rVV10 run on C2H3N (P21/c), at 3 GPa finished: mean electron effective mass = 1.56 m_e